r²SCAN+rVV10 gives fcc gold(111)/scheelite calcium tungstate (112) a minimum distance across the interface d_min of 2.32 angstrom and a dipole-induced potential shift at the interface of 0.254 eV.